Calculations on orthorhombic Cd₃Zn₂S₅(100) (Imm2) (thickness t = 4.0 Å) with r2SCAN+D3(BJ) yield an E_surf of 0.52 J m⁻².
With PET-OMAD-S (machine-learned potential), we obtain for tetragonal Sr₃Mg₂(110) (P4/mmm) (thickness t = 11.8 Å) an E_surf of 0.37 J m⁻².